{"compound": "a free-standing (010) film of 4 cation layers cut from antipolar orthorhombic (Pbca) HfO2", "system": "indexed on a 10.0 × 5.2 × 5.0 Å cell, bare", "method": "PBEsol on r²SCAN+rVV10 geometries", "remark": "not checked against measurements", "E(parent bulk) − E(monoclinic P21/c bulk) [meV per cation]": 42.3}